Simulation summary

formula  space group  system  functional  remark  highest zone-center phonon frequency [cm-1]
osmium tetraphosphide  #20  on the lattice of FeP4  DFT-PBEsol  without LO-TO splitting  629